Relaxed structures from a DFT study of a Ga vacancy near the interface of SiO2 on GaN(1-100)

They can include metastable forms and reference structures, such as a clean host or a free molecule. Learned potentials proposed many of the starting structures, and made any amorphous part.

A periodic cell (Ga79H4N80O70Si35, charge +4, net moment 1 μB), relaxed in HSE06:
268
Lattice="12.7344 0 0 0 10.3688 0 -0.7418 0.9081 25.2844" pbc="T T T"
Ga 10.383 2.721 0.125
N 10.788 4.59 0.154
Ga 1.867 3.025 0.289
N 1.521 4.896 0.333
Ga 12.498 5.746 0.394
N 7.729 4.668 0.645
N 4.582 4.906 0.642
Ga 10.882 7.937 0.62
Ga 1.524 8.085 0.55
Ga 7.731 8.084 0.635
N 10.847 9.874 0.629
N 1.495 10.088 0.569
Ga 4.701 2.971 0.826
Ga 4.603 8.13 0.773
N 4.645 10.09 0.768
N 7.73 10.063 0.847
Ga 7.723 2.77 0.976
Ga 9.354 5.377 1.5
N 12.581 7.391 1.487
Ga 12.544 10.178 1.474
N 3 2.317 1.614
Ga 6.201 5.508 1.628
Ga 3.008 5.59 1.588
N 9.346 7.317 1.563
Ga 9.35 0.244 1.729
Ga 3.026 0.341 1.667
N 9.452 2.186 1.692
N 6.189 7.442 1.662
N 2.963 7.5 1.671
Ga 6.177 0.284 1.815
N 6.145 2.229 1.821
N 12.671 2.829 1.995
N 12.508 3.49 2.854
N 12.555 9.924 3.345
N 2.969 4.846 3.389
N 6.178 4.822 3.443
N 9.389 4.78 3.364
Ga 12.558 7.912 3.411
Ga 9.354 8.001 3.437
Ga 9.474 2.809 3.543
Ga 3.017 2.899 3.474
Ga 6.192 8.042 3.526
Ga 3.002 8.096 3.502
N 9.38 9.934 3.494
N 2.995 10.034 3.457
Ga 6.196 2.868 3.62
N 6.175 9.984 3.579
Ga 1.368 0.207 4.381
Ga 10.972 0.278 4.404
N 4.561 2.237 4.42
N 7.81 2.21 4.412
Ga 7.751 5.433 4.396
Ga 4.634 5.474 4.412
N 1.399 7.404 4.405
N 4.568 7.41 4.405
N 7.794 7.373 4.392
N 10.977 7.351 4.357
Ga 4.574 0.278 4.465
Ga 7.801 0.252 4.461
N 1.591 2.133 4.504
N 10.954 2.161 4.459
Ga 10.651 5.508 4.563
Ga 1.715 5.567 4.595
Ga 10.953 2.782 6.239
N 1.381 4.784 6.234
N 4.57 4.804 6.212
N 7.785 4.785 6.207
N 10.951 4.77 6.233
N 1.383 9.976 6.206
N 10.977 9.956 6.212
Ga 1.37 2.827 6.31
Ga 4.574 2.843 6.287
Ga 7.799 2.82 6.28
Ga 1.385 8.049 6.322
Ga 4.574 8.033 6.289
Ga 7.78 8.018 6.273
Ga 10.977 8.033 6.285
N 4.562 9.98 6.251
N 7.78 9.965 6.255
N 6.18 2.197 7.142
N 9.384 7.361 7.143
N -0.203 2.19 7.177
N 2.982 2.196 7.156
N 9.365 2.189 7.203
Ga 3.016 5.438 7.226
Ga 6.188 5.427 7.173
Ga 9.338 5.414 7.229
Ga 12.52 5.437 7.207
N -0.183 7.375 7.201
N 2.976 7.382 7.192
N 6.171 7.375 7.15
Ga -0.196 10.605 7.191
Ga 2.974 10.609 7.189
Ga 6.173 10.607 7.178
Ga 9.379 10.606 7.18
Ga -0.219 2.819 9.029
Ga 2.979 2.816 9.019
Ga 6.18 2.822 9.011
N -0.209 4.779 9.001
N 2.972 4.775 8.996
N 6.179 4.778 8.979
N 9.36 4.765 9.017
Ga 6.157 8.005 9.029
Ga 9.383 8.005 9.018
N -0.19 9.951 8.993
N 2.968 9.958 8.989
N 6.157 9.953 8.973
N 9.367 9.955 8.985
Ga 9.35 2.811 9.06
Ga -0.166 8.009 9.106
Ga 2.973 8.018 9.101
N 1.382 2.16 9.873
N 4.584 2.165 9.873
Ga 1.379 5.44 9.947
Ga 4.582 5.425 9.915
N 7.775 7.34 9.856
Ga 4.568 10.573 9.933
Ga 7.749 10.604 9.896
Ga 10.955 10.591 9.937
N 7.745 2.19 9.956
N 10.943 2.181 9.956
Ga 7.768 5.388 9.966
Ga 10.939 5.396 9.989
N 10.963 7.348 9.953
N 4.567 7.373 9.981
Ga 1.392 10.564 9.968
N 1.415 7.383 10.081
Ga 1.384 2.844 11.672
Ga 4.564 2.817 11.697
N 1.367 4.806 11.731
N 4.57 4.774 11.692
Ga 7.778 8.009 11.665
N 4.54 9.931 11.733
N 10.957 9.928 11.732
N 7.73 9.952 11.677
Ga 7.715 2.805 11.84
Ga 10.948 2.823 11.815
N 7.78 4.746 11.791
N 10.913 4.77 11.813
Ga 10.965 7.981 11.8
N 1.395 9.907 11.771
Ga 4.583 7.999 11.882
Ga 1.426 7.993 12.065
N 2.958 2.198 12.534
N -0.156 2.121 12.63
N 9.341 2.118 12.649
N 6.257 7.301 12.615
N 9.325 7.389 12.648
Ga 9.332 10.554 12.614
N 6.098 2.107 12.733
Ga 6.154 5.348 12.682
Ga 2.992 5.382 12.678
Ga -0.196 10.523 12.716
Ga 6.144 10.515 12.687
Ga 2.972 10.59 12.743
Ga -0.207 5.344 12.775
Ga 9.333 5.411 12.809
N -0.234 7.296 12.909
N 3.104 7.336 13.12
H 9.362 2.397 13.631
Si 2.9 2.833 14.186
O 2.887 4.416 14.168
O 5.995 4.366 14.191
O 6.094 9.497 14.192
O 9.169 9.734 14.196
H 2.901 10.23 14.218
Si 0.044 2.737 14.27
Si 5.761 2.799 14.348
O -0.191 4.314 14.265
Si 6.378 7.93 14.27
Si 9.222 8.143 14.265
O -0.226 9.58 14.273
Si 12.153 8.044 14.522
O 9.351 4.923 14.552
O 1.513 2.273 14.801
O 4.278 2.316 14.829
O 5.215 7.033 14.944
Si 3.64 7.433 14.921
O 7.835 7.561 14.891
O 10.612 7.7 14.928
O 11.658 1.903 15.069
O 6.67 2.104 15.449
O 3.691 8.867 15.708
O 0.175 7.352 15.756
O 2.869 6.398 15.885
Si 9.267 4.651 16.129
Si 11.31 2.276 16.595
O 10.285 3.484 16.574
O 7.829 4.092 16.584
Si 7.208 2.648 16.866
O 9.56 5.88 17.131
O 8.152 1.408 17.224
O -0.077 2.754 17.329
Si 3.878 9.126 17.311
O 10.725 0.991 17.374
Si 0.082 7.546 17.372
Si 2.766 6.381 17.514
O 0.375 9.12 17.598
O 2.777 10.259 17.668
O 1.22 6.552 17.951
O 3.592 7.685 18.012
O 5.264 9.592 18.034
O 6.206 2.894 18.096
Si 9.335 1.01 18.189
O 3.385 5.076 18.241
O 11.447 7.244 18.156
Si 10.069 6.498 18.512
Si 1.409 9.97 18.475
Si 0.368 2.483 18.848
O 9.091 9.953 18.834
O 0.77 0.945 19.047
O 8.901 7.439 19.111
O 1.56 3.463 19.173
O 9.405 2.139 19.352
O 4.059 2.746 19.425
Si 3.034 3.98 19.381
Si 5.644 2.503 19.539
Si 5.613 9.803 19.619
O 1.788 9.036 19.724
O 10.35 5.477 19.778
Si 8.538 8.826 19.814
O 5.975 0.979 19.91
O 11.926 2.831 19.89
O 6.94 8.957 20.058
Si 10.533 2.328 20.475
O 4.32 9.458 20.566
O 6.268 3.394 20.771
Si 2.891 8.742 20.824
O 3.074 4.592 20.884
O 3.164 7.174 20.935
Si 9.644 5.021 21.142
O 8.055 5.319 21.057
O 10.767 0.901 21.19
O 9.415 8.964 21.215
O 5.385 5.831 21.279
O 9.961 3.471 21.473
Si 6.599 4.782 21.494
Si 3.781 5.851 21.534
O 12.061 8.924 21.759
Si 10.675 9.79 21.789
O 2.077 9.139 22.184
O 10.224 5.78 22.522
Si 0.582 9.24 22.746
O 0.282 10.813 23.139
O 6.714 4.73 23.152
O 3.405 5.808 23.151
O 10.505 10.106 23.403
O 2.637 1.023 23.812
O 8.262 11.076 23.766
O 5.496 0.952 23.866
Si 9.742 6.411 23.892
O 8.193 6.797 23.866
O 5.59 6.892 24.125
Si 9.811 0.914 24.211
Si 1.085 1.299 24.19
Si 6.863 5.937 24.185
O 0.519 8.379 24.152
O 10.326 2.446 24.271
O 0.654 2.851 24.279
Si 4.007 6.675 24.346
O 10.631 7.677 24.44
H 7.009 8.829 24.403
Si 6.959 1.291 24.505
Si 4.052 1.43 24.461
O 4.051 3.028 24.539
O 3.425 8.142 24.54
O 7.318 2.851 24.68
H 1.096 6.163 24.706

A periodic cell (Ga159H8N160O140Si70, charge +4, net moment 1 μB), relaxed in HSE06:
537
Lattice="12.7344 10.3688 0 -12.7344 10.3688 0 -0.7418 0.9081 25.2844" pbc="T T T"
Ga -2.348 13.12 0.178
N -1.941 14.986 0.167
Ga 1.887 13.38 0.29
N 1.523 15.253 0.32
N -1.837 4.703 0.419
Ga -0.227 16.143 0.399
Ga -1.806 2.735 0.579
N 4.571 4.877 0.625
Ga -1.849 7.854 0.628
Ga 1.454 7.964 0.553
N -1.907 9.84 0.627
N 10.858 9.928 0.644
N 1.463 10.036 0.581
N -11.237 10.097 0.592
N -5.002 15.031 0.649
N 4.588 15.242 0.637
Ga 1.465 18.53 0.604
Ga 1.406 2.829 0.675
N -5.021 4.63 0.687
N 1.398 4.786 0.664
Ga -4.988 8.052 0.674
Ga 7.72 8.062 0.663
Ga -1.811 18.39 0.659
Ga -8.142 8.117 0.781
Ga 4.561 8.084 0.794
N -8.09 10.063 0.787
N 4.615 10.051 0.813
Ga -8.158 13.301 0.799
Ga 4.728 13.294 0.816
N -5.021 10.039 0.873
N 7.703 10.018 0.882
Ga 7.773 13.095 0.937
Ga -5.065 13.122 0.96
Ga -0.193 0.275 1.496
Ga -3.395 5.357 1.543
Ga -0.253 5.436 1.468
Ga -0.215 10.088 1.486
Ga -3.387 15.768 1.502
N -0.16 17.731 1.506
N -0.208 2.21 1.571
Ga -6.527 5.474 1.646
Ga 2.974 5.49 1.607
Ga 6.162 5.471 1.63
N -3.41 7.31 1.624
N -0.176 7.448 1.581
N 2.998 12.662 1.621
Ga 3.008 15.959 1.566
N -3.371 17.702 1.571
N -6.561 7.413 1.675
N 2.937 7.436 1.671
N 6.171 7.408 1.672
Ga -3.389 10.59 1.727
Ga 9.345 10.614 1.715
Ga -9.715 10.706 1.683
Ga 2.986 10.668 1.674
N -3.319 12.55 1.694
N 9.427 12.543 1.714
N -9.749 12.644 1.672
N 2.946 17.864 1.672
Ga 6.158 10.646 1.829
Ga -6.575 10.661 1.824
N -6.638 12.603 1.821
N 6.159 12.586 1.841
N -0.067 13.372 2.058
N -0.215 14.012 2.931
N -0.222 4.817 3.34
N -0.189 20.303 3.348
Ga -0.214 2.849 3.415
N -3.377 4.781 3.411
N 2.975 4.828 3.433
Ga 9.342 8.005 3.432
N -0.203 9.98 3.373
N -3.362 15.156 3.366
N 2.967 15.211 3.381
Ga -0.182 18.339 3.382
Ga -3.341 2.831 3.521
Ga 2.969 2.874 3.508
Ga -6.55 8.034 3.524
Ga -3.377 7.987 3.47
Ga -0.201 7.968 3.475
Ga 2.953 8.037 3.502
Ga 6.162 8.021 3.522
Ga -9.744 8.099 3.498
N -3.37 9.942 3.507
N 9.364 9.94 3.506
N -9.749 10.026 3.485
N 2.974 10.006 3.469
Ga -3.296 13.18 3.537
Ga 3.02 13.262 3.462
N -6.584 15.191 3.458
N 6.179 15.187 3.474
N -6.574 9.978 3.591
N 6.159 9.968 3.597
Ga -6.585 13.238 3.611
Ga 6.191 13.237 3.616
N -1.754 2.182 4.398
N 1.359 2.218 4.369
Ga -4.937 5.439 4.4
Ga -1.786 5.422 4.357
Ga 1.362 5.437 4.354
Ga 4.545 5.459 4.404
N -8.181 7.407 4.415
N -4.963 7.381 4.415
N -1.781 7.372 4.391
N 1.374 7.395 4.418
N 4.551 7.406 4.412
N 7.783 7.374 4.395
Ga -11.374 10.636 4.367
Ga 1.358 10.575 4.38
Ga 10.982 10.597 4.371
Ga -1.781 10.664 4.402
N -8.193 12.596 4.448
N -4.956 12.586 4.414
N 4.554 12.597 4.429
N 7.798 12.565 4.443
Ga -5.015 15.801 4.385
Ga 4.634 15.843 4.408
N -1.761 17.733 4.359
N 1.382 17.775 4.403
Ga -8.174 10.649 4.466
Ga -4.948 10.623 4.453
Ga 4.55 10.628 4.455
Ga 7.781 10.609 4.457
N -1.813 12.548 4.463
N 1.595 12.505 4.507
Ga -2.097 15.891 4.549
Ga 1.708 15.942 4.572
Ga -1.784 2.834 6.24
Ga 1.37 2.845 6.224
N -4.966 4.793 6.223
N -1.792 4.788 6.193
N 1.37 4.8 6.188
N 4.568 4.809 6.226
N -11.357 9.995 6.2
N -1.773 9.964 6.22
N 1.371 9.973 6.212
N 10.963 9.973 6.205
Ga -1.798 13.163 6.23
N -4.959 15.164 6.211
N -1.793 15.156 6.231
N 1.374 15.163 6.225
N 4.559 15.176 6.22
Ga -8.171 8.04 6.28
Ga -4.965 8.025 6.267
Ga -1.776 8.018 6.252
Ga 1.378 8.015 6.276
Ga 4.553 8.027 6.272
Ga 7.766 8.019 6.26
N -8.18 9.982 6.263
N -4.966 9.976 6.263
N 4.549 9.982 6.258
N 7.769 9.967 6.263
Ga -8.174 13.225 6.28
Ga -4.953 13.196 6.267
Ga 1.361 13.203 6.298
Ga 4.562 13.214 6.277
Ga 7.781 13.208 6.279
Ga -1.765 18.411 6.261
Ga 1.378 18.436 6.292
N -0.207 2.2 7.149
Ga 2.958 5.438 7.146
N -9.776 12.577 7.138
N 6.168 12.572 7.149
N -3.356 17.743 7.141
Ga -6.549 5.437 7.163
Ga -3.368 5.427 7.164
Ga -0.213 5.428 7.157
N -6.579 7.385 7.161
N -3.366 7.377 7.155
N -0.195 7.38 7.202
N 2.966 7.392 7.198
N 6.161 7.385 7.151
Ga -12.933 10.624 7.166
Ga -9.772 10.629 7.17
Ga -6.571 10.619 7.169
Ga -3.363 10.614 7.168
Ga -0.207 10.602 7.173
Ga 2.955 10.606 7.175
Ga 6.157 10.611 7.165
Ga 9.369 10.614 7.161
N -6.564 12.576 7.152
N -3.384 12.571 7.207
N -0.214 12.568 7.171
N 2.97 12.57 7.159
N 9.367 12.565 7.174
Ga -6.569 15.802 7.157
Ga -3.408 15.793 7.214
Ga -0.22 15.821 7.185
Ga 3.005 15.817 7.21
N -0.189 17.761 7.194
N 2.961 17.761 7.191
Ga -0.218 2.84 8.989
N -3.377 4.785 8.991
N -0.217 4.794 8.987
N 2.959 4.798 8.965
Ga -6.584 8.02 9.017
Ga -3.359 8.017 8.999
Ga 6.148 8.016 9.01
N -9.774 9.974 8.982
N -6.585 9.968 8.977
N -3.377 9.972 8.988
N -0.2 9.965 8.992
N 2.96 9.971 8.989
N 6.151 9.967 8.973
N 9.362 9.972 8.977
Ga -9.769 13.21 8.976
Ga -6.563 13.209 8.998
Ga -3.395 13.194 9.046
Ga -0.227 13.2 9.009
Ga 2.972 13.196 9.003
Ga 6.172 13.208 8.998
Ga 9.351 13.205 9.028
N -6.559 15.164 8.98
N -3.381 15.15 9.015
N -0.214 15.164 8.991
N 2.964 15.157 8.991
N 6.172 15.162 8.983
Ga -3.358 18.389 8.998
N -0.198 20.337 8.981
Ga -0.176 8.015 9.071
Ga 2.962 8.024 9.071
Ga -0.172 18.395 9.08
Ga 2.965 18.404 9.079
N 7.771 7.358 9.85
N -1.795 2.2 9.934
N 1.375 2.179 9.855
Ga -4.96 5.405 9.941
Ga 4.561 5.439 9.881
Ga 1.373 5.456 9.914
N -4.967 7.357 9.858
Ga -11.349 10.586 9.944
Ga -8.177 10.596 9.915
Ga -4.993 10.622 9.884
Ga -1.786 10.604 9.922
Ga 4.558 10.588 9.916
Ga 7.744 10.623 9.875
Ga 10.951 10.612 9.913
N 1.373 12.545 9.867
N 4.578 12.55 9.87
N -8.165 12.555 9.861
N 7.747 12.578 9.941
Ga 1.374 15.825 9.93
Ga 4.576 15.81 9.9
N -1.776 17.735 9.942
Ga -1.801 5.413 9.959
N -8.179 7.39 9.978
N -1.778 7.366 9.951
N 4.559 7.39 9.973
Ga 1.382 10.576 9.95
N -4.998 12.578 9.958
N -1.799 12.567 9.95
Ga -4.974 15.774 9.953
Ga -1.801 15.781 9.97
N 1.406 7.4 10.076
N 1.407 17.768 10.074
Ga 1.379 2.869 11.641
Ga 7.775 8.031 11.646
N 1.362 4.83 11.714
N 4.563 4.798 11.675
Ga -4.96 8.03 11.653
N -1.784 9.949 11.728
N 10.953 9.949 11.716
N -8.201 9.954 11.723
N -5.012 9.974 11.673
N 4.538 9.952 11.725
N 7.728 9.974 11.664
Ga -8.18 13.21 11.672
Ga 1.379 13.231 11.657
Ga 4.562 13.206 11.681
N 1.365 15.195 11.722
N 4.567 15.163 11.684
Ga -1.789 2.846 11.782
N -4.949 4.77 11.786
N -1.828 4.793 11.8
Ga -1.774 8 11.783
N -11.344 9.928 11.755
N 1.388 9.928 11.764
Ga -5.025 13.196 11.828
Ga -1.792 13.21 11.797
Ga 7.718 13.197 11.816
N -4.953 15.138 11.792
N -1.823 15.159 11.804
Ga -1.772 18.372 11.778
Ga -8.156 8.021 11.862
Ga 4.579 8.019 11.853
Ga 1.415 8.009 12.031
Ga 1.42 18.381 12.036
N -9.784 12.592 12.517
N 2.955 12.587 12.522
N -0.159 2.142 12.604
N -6.483 7.325 12.609
N 6.255 7.326 12.602
N -3.414 7.415 12.646
Ga -3.408 10.575 12.6
Ga 9.331 10.577 12.592
N -3.398 12.509 12.643
N -0.162 12.511 12.623
N 9.342 12.509 12.632
N -3.41 17.782 12.637
Ga 2.985 5.408 12.656
Ga -6.599 10.539 12.672
Ga -0.201 10.54 12.704
Ga 6.141 10.539 12.668
Ga -9.77 10.614 12.723
Ga 2.966 10.608 12.724
N -6.646 12.501 12.724
N 6.1 12.5 12.722
Ga -6.59 15.739 12.661
Ga 6.153 15.74 12.662
Ga 2.989 15.77 12.666
Ga -0.199 20.913 12.692
Ga -3.396 5.436 12.808
Ga -0.213 5.364 12.755
Ga -0.21 15.734 12.757
Ga -3.397 15.803 12.802
N -0.24 7.317 12.907
N -0.238 17.687 12.896
N 3.105 7.364 13.102
N 3.101 17.726 13.109
H -3.372 12.783 13.626
H 9.368 12.783 13.615
Si 0.037 2.751 14.241
O -0.203 4.327 14.246
O 2.876 4.444 14.151
O -6.649 9.524 14.184
O 6.105 9.525 14.18
O -3.573 9.763 14.189
O 9.169 9.761 14.18
H -9.843 10.262 14.2
H 2.891 10.266 14.204
Si -9.845 13.229 14.162
Si 2.901 13.218 14.17
O -6.748 14.763 14.179
O 2.89 14.802 14.158
O 5.99 14.764 14.178
Si -3.512 18.538 14.249
Si -6.363 7.957 14.259
Si 6.38 7.956 14.252
Si -3.518 8.171 14.257
O -0.231 9.605 14.269
Si 0.044 13.131 14.256
Si -6.987 13.196 14.333
Si 5.764 13.196 14.332
O -0.176 14.71 14.253
O -0.224 19.973 14.255
Si -0.587 8.068 14.518
Si -0.581 18.438 14.505
O -3.338 5.017 14.577
O -3.312 15.35 14.558
O 1.506 2.295 14.78
O -8.471 12.716 14.815
O 1.512 12.66 14.786
O 4.282 12.706 14.816
O -7.524 7.064 14.94
O 5.216 7.065 14.932
Si 3.642 7.475 14.89
O -4.907 7.594 14.888
O 7.836 7.587 14.877
O -2.131 7.738 14.931
Si 3.634 17.829 14.902
O -2.123 18.104 14.92
O -1.074 1.896 15.036
O -1.087 12.319 15.067
O -6.09 12.502 15.445
O 6.682 12.52 15.438
O -9.054 8.891 15.698
O 3.705 8.91 15.68
O 0.175 17.75 15.742
O 2.859 6.447 15.85
O 0.16 7.376 15.759
O 2.862 16.79 15.861
Si -3.421 4.688 16.146
Si -3.42 15.072 16.134
O -2.438 3.471 16.529
O -4.862 14.481 16.52
Si -1.413 2.265 16.565
Si -1.382 12.698 16.605
O -2.372 13.94 16.614
O 7.853 14.519 16.556
Si -5.487 13.046 16.832
Si 7.228 13.078 16.848
O -4.508 11.821 17.135
O -3.088 5.836 17.227
O 8.175 11.846 17.218
O -3.198 16.298 17.16
O -0.055 2.738 17.281
Si -8.854 9.14 17.302
Si 3.898 9.168 17.284
O 0.008 13.132 17.288
Si 0.093 7.582 17.377
O -1.964 11.422 17.403
O 10.728 11.363 17.356
Si 0.09 17.938 17.36
Si 2.786 6.423 17.48
Si 2.769 16.762 17.49
O 0.392 9.159 17.576
O 2.791 10.296 17.639
O 0.394 19.507 17.592
O -9.949 10.275 17.669
O 1.246 6.591 17.936
O 1.223 16.932 17.929
O -9.139 7.694 17.991
O 3.626 7.719 17.97
O -7.467 9.6 18.023
O 5.282 9.638 18.01
O -6.438 13.295 18.098
O 6.219 13.332 18.068
O -1.278 17.639 18.142
O 3.424 5.113 18.177
O -1.257 7.285 18.192
Si -3.384 11.416 18.171
Si 9.35 11.441 18.194
O 3.389 15.451 18.199
Si -11.312 9.983 18.485
Si 1.432 9.995 18.463
Si -2.659 16.916 18.536
Si -2.616 6.52 18.599
Si 0.405 2.505 18.804
O -3.682 9.984 18.773
O 9.062 10.027 18.842
Si 0.405 12.877 18.827
O -11.951 11.333 19.04
O 0.801 11.339 19.048
O 1.63 3.463 19.062
O -3.819 7.473 19.1
O -3.8 17.882 19.138
O 1.596 13.845 19.192
Si 3.078 4.025 19.329
O -3.356 12.549 19.331
O 9.46 12.593 19.324
O -8.608 13.18 19.39
O 4.104 13.156 19.424
Si 3.069 14.38 19.376
Si -7.033 12.903 19.532
Si 5.693 12.931 19.526
Si -7.118 9.822 19.611
Si 5.63 9.857 19.6
O 1.83 9.031 19.675
O 1.804 19.409 19.722
O -0.756 2.914 19.833
Si -4.188 8.865 19.797
Si 8.551 8.898 19.843
O -0.819 13.266 19.791
O -2.363 15.9 19.796
O -2.31 5.593 19.922
O -6.737 11.366 19.871
O 6.027 11.398 19.863
O -5.792 8.974 20.04
O 6.942 8.996 20.054
Si -2.183 12.727 20.422
Si -2.134 2.391 20.451
O 4.323 9.544 20.529
O -8.421 9.515 20.554
O 6.346 13.815 20.734
O 3.067 4.659 20.814
Si -9.837 8.771 20.848
Si 2.917 8.781 20.811
O -6.405 13.755 20.777
O 3.263 7.228 20.911
O 3.122 15.022 20.857
O 3.238 17.585 20.939
O -1.89 11.274 21.03
O -4.651 15.694 21.044
O 10.859 11.297 21.07
O -4.587 5.343 21.154
O -3.306 9.039 21.173
O 9.418 9.064 21.234
Si -3.061 15.416 21.161
O 5.457 16.227 21.241
Si -2.988 5.074 21.299
O 5.411 5.804 21.255
O -2.723 13.86 21.449
O -2.678 3.497 21.487
Si 3.807 5.876 21.521
Si -6.099 15.15 21.507
Si 6.67 15.18 21.521
Si 3.86 16.257 21.531
O -0.659 8.954 21.721
Si -2.026 9.843 21.75
O -0.689 19.342 21.818
Si -2.045 20.259 21.814
O 2.078 9.175 22.137
O -10.674 9.141 22.188
O -2.502 16.17 22.541
O -2.4 5.742 22.698
Si 0.586 9.262 22.736
Si 0.579 19.655 22.801
O 3.42 5.809 23.113
O 0.279 10.843 23.097
O -5.974 15.097 23.15
O 3.48 16.177 23.134
O -12.421 10.862 23.165
O 6.688 15.085 23.157
O -2.199 10.265 23.311
O 10.486 10.304 23.378
O -4.486 11.055 23.791
O 8.208 11.103 23.814
O -10.073 11.362 23.815
O 5.406 11.136 23.883
O -7.243 11.219 23.868
O 2.595 11.308 23.85
Si -2.989 16.815 23.916
O -4.544 17.17 23.863
O -4.451 6.635 23.965
Si -2.849 6.437 24.084
O -7.087 6.869 24.145
O 5.578 6.858 24.106
O 0.552 8.411 24.112
Si -5.826 5.882 24.234
Si -2.942 11.296 24.238
Si 1.05 11.625 24.226
Si -11.614 11.714 24.238
Si -5.869 16.304 24.198
O 0.524 18.781 24.191
Si 3.988 6.651 24.348
Si 9.751 11.414 24.267
O -2.461 12.844 24.304
O 0.642 13.19 24.306
O -2.603 2.595 24.351
O 0.789 2.898 24.352
O -2.241 7.874 24.374
H -5.676 8.785 24.442
H 6.998 8.79 24.433
Si 4.064 17.026 24.359
O -2.115 18.092 24.446
O -9.272 8.116 24.539
O 3.441 8.133 24.524
Si -5.802 11.613 24.526
Si 6.85 11.586 24.526
Si 4.007 11.715 24.491
Si -8.668 11.757 24.473
O -8.576 13.346 24.545
O 3.973 13.317 24.544
O -5.497 13.182 24.676
O 6.904 13.155 24.659
H 1.103 16.528 24.699
H 0.69 6.019 24.979
